Simulation summary

amorphous InGaZnO4, O atom (neighbours Zn at 2.03 Å (which has 5 O), In at 2.16 Å (5 O), Zn at 2.17 Å (5 O), In at 2.27 Å (5 O); 2.69 Å from the defect) at interstitial H (charge -1; as H on metal; nearest metals In at 1.9 Å, In at 2.0 Å, Zn at 3.3 Å, Zn at 3.3 Å and Ga at 3.3 Å) | r2SCAN (remark: such values missed their lab check; a learned potential made the glass; usually not the lowest form at this charge) | ¹⁷O quadrupolar coupling constant C_Q 4.61 MHz | EFG tensor asymmetry 0.14